{"formula": "AlSiTe₃", "sg": "#162", "xc": "r2SCAN+rVV10", "mean atomic volume [Å3/atom]": 29.2}
{"formula": "ScZr₅N₆", "sg": "#12", "xc": "DFT-PBEsol", "ρ_calc [g/cm3]": 6.94, "E_compound − E_competing phases [meV atom⁻¹]": 0, "N(E_F) [per eV per atom]": 0.28}
{"formula": "Rb₃InSb₂", "sg": "#72", "xc": "G0W0 from r2SCAN (with r2SCAN's spin-orbit coupling added)", "calculated E_g^dir (G0W0+SOC) [eV]": 1.44, "calculated difference between the direct and fundamental band gaps (G0W0+SOC) [eV]": 0.02}
{"formula": "Li₂NiSnO₄", "sg": "#10", "case": "Va_O⁰ defect, O-rich", "xc": "r2SCAN+U", "ΔE_f [eV]": 4.27}
{"formula": "Ta11OsSi24", "sg": "C2", "xc": "DFT-r2SCAN", "formation energy from the elements [eV atom⁻¹]": -0.43}
{"formula": "CuGa₅O₈", "sg": "#216", "xc": "DFT-HSE06", "calculated lowest direct bandgap [eV]": 0.47, "ρ_calc [g/cm3]": 6.22, "E_compound − E_competing phases [meV atom⁻¹]": 80}
{"formula": "Cs₂K₅Au₃", "sg": "#36", "xc": "DFT-r2SCAN", "mean atomic volume [Å3/atom]": 45.7}
{"formula": "CuGePS", "sg": "Pca21", "xc": "DFT-HSE06", "calculated energy gap [eV]": 1.26}
{"formula": "(101) Zn₂SiS₄ surface", "sg": "#121", "xc": "DFT-r2SCAN", "VBM depth below vacuum [eV]": 6.54}
{"formula": "PaVB4", "sg": "Cmmm", "xc": "DFT-r2SCAN", "crystal elongation from the Wulff construction": 1, "Wulff shape flatness": 1.08, "percentage of total facet area from the dominant form in the equilibrium morphology [%]": 31, "area-weighted mean surface energy from the Wulff construction [J/m^2]": 2.79, "formation energy of a 5 nm nanoparticle [eV atom⁻¹]": -0.561, "sphericity of the Wulff shape": 0.95}
{"formula": "Cs₁₀AsNS₈Cl₄", "sg": "#44", "xc": "HSEsol", "magnetic moment [Bohr magnetons per atom]": 0.00}
{"formula": "YVW₂O₈", "sg": "#13", "xc": "r2SCAN+U", "highest magnetic moment on any atom [μ_B]": 1.61, "saturation magnetization [T]": 0.33, "lowest energy among non-FM spin configurations, referenced to FM [meV per magnetic atom]": 6}
{"formula": "Ca₃AlSb₃", "sg": "#62", "xc": "DFT-HSE06", "mean atomic volume [Å3/atom]": 29.7}
{"formula": "Th₂Co₂Tl", "sg": "#65", "xc": "DFT-r2SCAN", "mean atomic volume [Å3/atom]": 21.6}
{"formula": "ScTi2N2", "sg": "R-3m", "xc": "DFT-r2SCAN", "bulk modulus B [GPa]": 192}
{"formula": "Sc2SeS", "sg": "R3m", "xc": "DFT-r2SCAN", "formation energy from the elements [eV atom⁻¹]": -1.98}